First-principles data

According to PBEsol, a neutral Ca-on-Fe antisite in CaFeP2O7 (P-1) (44-atom cell) has a mean radial shift ⟨Δr⟩ of the defect's first neighbours (negative if inward) of 0.161 Å and a maximum atomic displacement in the host lattice of 0.287 Å.